Computed values

Within rev-vdW-DF2, one Zn atom filling a single Ti vacancy 3.8 Å beneath the Si/Ti-terminated (0001) facet of Ti₅Si₃ is found to have a vertical offset of Zn above the highest atoms of the clean substrate of -3.79 angstrom, a Δr(Zn) relative to the lattice site of 0.06 angstrom, a closest zinc–silicon contact distance of 2.60 angstrom, a closest zinc–titanium contact distance of 2.60 angstrom, a net Bader charge of Zn of -0.06 e and a max. host atom displacement of 0.03 angstrom.